DFT results

## zircon (ZrSiO₄), Al_{Si}-F_{O} associate, charge -1, spin 1/2, about Cs symmetry, nucleus: Zr with 7 O at 2.16 to 2.34 Å and 1 F at 2.25 Å, with the most spin
r2SCAN on HSE06 geometries results
remark: not checked against measurements
quadrupole coupling eQVzz/h of ⁹¹Zr: -45.6 MHz

## alpha-quartz SiO2 in P3221, Zr on Si's site next to interstitial F, charge 0, spin 1/2, about C1 symmetry, nucleus: Zr with 4 O at 1.91 to 2.16 Å and 1 F at 2.07 Å, part of the defect, 2.16 Å from the atom with the most spin
HSE results
remark: the sign means little, as η is near 1
quadrupole coupling eQVzz/h of ⁹¹Zr: -31.0 MHz
field-gradient asymmetry η: 0.91

## HZO in Pc, monoclinic, Ag_{Hf}, polar orthorhombic phase, Hf and Zr in alternate (001) planes, charge +1, spin 1, about C1 symmetry, nucleus: Zr with 7 O at 2.02 to 2.26 Å, 4.37 Å from the atom with the most spin
r2SCAN on HSE06 geometries results
remark: not checked against measurements; a lower, rearranged state exists
quadrupole coupling eQVzz/h of ⁹¹Zr: -37.1 MHz

## monoclinic ZrO2 in P21/c, Ga on Zr's site next to La on Zr's site, charge -1, spin 1/2, about C1 symmetry, nucleus: Zr with 7 O at 2.07 to 2.22 Å, 2.18 Å from the atom with the most spin
PBEsol on HSE06 geometries results
remark: this charge is never the stable one
quadrupole coupling eQVzz/h of ⁹¹Zr: -19.6 MHz
net spin on the atom (in its Voronoi cell): -0.005 electrons